Calculated properties

Crystal & Space group & Case & Method & Remark & Result \\
\hline
CrMnCuGa & P4mm & at 12 GPa & GGA-PBE & - & calculated band gap 0.00 eV \\
B3AlIn2N6 & P31m & - & GGA-PBEsol & - & volume 9.6 Å³ per atom \\
RhCu3 & Cmmm & -0.75% biaxial strain in the (001) plane & GGA-PBEsol & - & density of states within about 0.2 eV of the Fermi level 0.710 states/eV per atom; mean Fermi velocity 3.936 10⁵ m/s; energy relative to the unstrained cell 1.369 meV/atom; mean in-plane stress, positive in tension -2.058 GPa \\
PdNiSi4 & R-3m, #166 & - & GGA-PBE & - & density 5.139 g/cm³; mean distance to the nearest neighbour 2.388 Å; lattice constant a 3.965 Å; lattice constant c 19.75 Å; mean distance from the Pd site to its 8 nearest neighbours 2.493 Å \\
CrFe3O6 & R3, #146 & - & revPBE & doubtful: it includes the strain energy of another functional's geometry & formation energy -1.36 eV per atom \\
PbSi4 & Cm, #8 & at the lattice parameters of SnSi4 & r²SCAN & - & density of states within about 0.2 eV of the Fermi level 0.108 states/eV per atom \\
Ba2LaTaO6 & R-3, #148 & - & GGA-PBEsol & - & hole mass (harmonic mean over directions) 1.474 m_e \\
Hf3TiAl2C2 & P-3m1 & -0.75% biaxial strain in the (0001) plane & r²SCAN & - & volume 15.7 Å³ per atom \\